Computed values

PBEsol run on chromium gallium carbide (R3m), (112̄0)-oriented surface, 5.6 Å film finished: electron work function = 4.21 eV
MS0 run on Zr4PtCu (P4/mmm) finished: density of states within about 0.4 eV of the Fermi energy = 0.693 states/eV per atom